We ran r²SCAN+rVV10 on monoclinic chloryl fluoride (space group Cc, #9) and found that its electron density of states mass is 10 m_e, its effective density of conduction states at 300 K is 8.3e+20 per cm³, its distance to the next conduction band is 0.43 eV, its hole mass is 4.3 m_e, its hole density of states mass is 4.8 m_e and its effective density of valence states at 300 K is 2.7e+20 per cm³.
When orthorhombic CsCu<sub>2</sub>Br<sub>2</sub>Cl (space group Cmcm, #63) is calculated with r²SCAN+rVV10, the electron density of states mass is 0.38 m_e, the effective density of conduction states at 300 K is 5.8e+18 per cm³, the distance to the next conduction band is 1.71 eV, the hole mass is 5.0 m_e, the hole density of states mass is 4.2 m_e and the effective density of valence states at 300 K is 2.2e+20 per cm³.
We ran DFT (r2SCAN) on EuSeO3 (space group Pnma) and found that its electron density of states mass is 5.4 m_e, its effective density of conduction states at 300 K is 3.2e+20 per cm³, its distance to the next conduction band of its spin is 0.00 eV, its distance to the conduction bottom of the other spin is 0.07 eV, its hole mass is 42 m_e and its hole density of states mass is 22 m_e.
When rhombohedral Hg<sub>2</sub>CrPaO<sub>6</sub> (space group R-3, #148) is calculated with r²SCAN+U, the electron density of states mass is 0.65 m_e, the effective density of conduction states at 300 K is 1.3e+19 per cm³, the distance to the next conduction band of its spin is 0.72 eV, the hole mass is 2.7 m_e, the hole density of states mass is 4.3 m_e and the effective density of valence states at 300 K is 2.3e+20 per cm³.
We ran r²SCAN+U on cubic Ra<sub>2</sub>CrPaO<sub>6</sub> (space group Fm-3m, #225) and found that its electron density of states mass is 30 m_e, its effective density of conduction states at 300 K is 4e+21 per cm³, its distance to the next conduction band of its spin is 0.01 eV, its hole mass is 2.6 m_e, its hole density of states mass is 3.5 m_e and its effective density of valence states at 300 K is 1.6e+20 per cm³.
We ran DFT (r2SCAN) on monoclinic KAlGe<sub>2</sub>O<sub>6</sub> (space group C2/c, #15) and found that its electron density of states mass is 0.45 m_e, its effective density of conduction states at 300 K is 7.5e+18 per cm³, its distance to the next conduction band is 1.49 eV, its hole mass is 6.8 m_e, its hole density of states mass is 9.9 m_e and its effective density of valence states at 300 K is 7.8e+20 per cm³.
When orthorhombic La<sub>4</sub>Ga<sub>6</sub>O<sub>15</sub> (space group Ima2, #46) is calculated with DFT (r2SCAN), the electron density of states mass is 0.39 m_e, the effective density of conduction states at 300 K is 6.2e+18 per cm³, the distance to the next conduction band is 1.15 eV, the hole mass is 13 m_e, the hole density of states mass is 13 m_e and the effective density of valence states at 300 K is 1.1e+21 per cm³.
We ran DFT (r2SCAN) on lisiguangite (BiCuPtS<sub>3</sub>) and found that its electron density of states mass is 0.83 m_e, its effective density of conduction states at 300 K is 1.9e+19 per cm³, its distance to the next conduction band is 0.00 eV, its hole mass is 1.1 m_e, its hole density of states mass is 1.5 m_e and its effective density of valence states at 300 K is 4.6e+19 per cm³.
When Mn2SnF6 (space group P-31m) is calculated with r²SCAN+U, the electron density of states mass is 0.72 m_e, the effective density of conduction states at 300 K is 1.5e+19 per cm³, the distance to the next conduction band of its spin is 1.12 eV, the hole mass is 7.1 m_e, the hole density of states mass is 7.0 m_e and the effective density of valence states at 300 K is 4.6e+20 per cm³.
When triclinic C<sub>15</sub>H<sub>14</sub>Br<sub>2</sub>O<sub>4</sub> (space group P-1, #2) is calculated with r²SCAN+rVV10, the electron density of states mass is 11 m_e, the effective density of conduction states at 300 K is 8.6e+20 per cm³, the distance to the next conduction band is 0.20 eV, the hole mass is 18 m_e, the hole density of states mass is 11 m_e and the effective density of valence states at 300 K is 9.2e+20 per cm³.
We ran r²SCAN+rVV10 on tetragonal CuGaSnSe<sub>4</sub> (space group I-4, #82) and found that its electron density of states mass is 0.14 m_e, its effective density of conduction states at 300 K is 1.3e+18 per cm³, its distance to the next conduction band is 1.36 eV, its hole mass is 0.84 m_e, its hole density of states mass is 2.8 m_e and its effective density of valence states at 300 K is 1.2e+20 per cm³.
We ran r²SCAN+rVV10 on monoclinic Li<sub>3</sub>ZrCl<sub>7</sub> (space group Cm, #8) and found that its electron density of states mass is 5.1 m_e, its effective density of conduction states at 300 K is 2.9e+20 per cm³, its distance to the next conduction band is 0.00 eV, its hole mass is 4.0 m_e, its hole density of states mass is 7.8 m_e and its effective density of valence states at 300 K is 5.5e+20 per cm³.
We ran DFT (r2SCAN) on orthorhombic Ca<sub>5</sub>Ga<sub>2</sub>As<sub>6</sub> (space group Pbam, #55) and found that its electron density of states mass is 0.63 m_e, its effective density of conduction states at 300 K is 1.3e+19 per cm³, its distance to the next conduction band is 0.00 eV, its hole mass is 0.50 m_e, its hole density of states mass is 1.7 m_e and its effective density of valence states at 300 K is 5.8e+19 per cm³.
When rhombohedral MnPbK2I6 (space group R-3) is calculated with r²SCAN+U+rVV10, the electron density of states mass is 1.2 m_e, the effective density of conduction states at 300 K is 3.2e+19 per cm³, the distance to the next conduction band of its spin is 0.36 eV, the hole mass is 3.3 m_e, the hole density of states mass is 4.1 m_e and the effective density of valence states at 300 K is 2.1e+20 per cm³.
When monoclinic C<sub>12</sub>H<sub>11</sub>NO<sub>3</sub>S<sub>2</sub> (space group P2<sub>1</sub>, #4) is calculated with r²SCAN+rVV10, the electron density of states mass is 20 m_e, the effective density of conduction states at 300 K is 2.2e+21 per cm³, the distance to the next conduction band is 0.00 eV, the hole density of states mass is 21 m_e, the effective density of valence states at 300 K is 2.5e+21 per cm³ and the distance to the next valence band is 0.00 eV.
We ran r²SCAN+rVV10 on triclinic C<sub>14</sub>H<sub>18</sub>O<sub>3</sub> (space group P1, #1) and found that its electron density of states mass is 7.5 m_e, its effective density of conduction states at 300 K is 5.2e+20 per cm³, its distance to the next conduction band is 0.10 eV, its hole mass is 42 m_e, its hole density of states mass is 16 m_e and its effective density of valence states at 300 K is 1.5e+21 per cm³.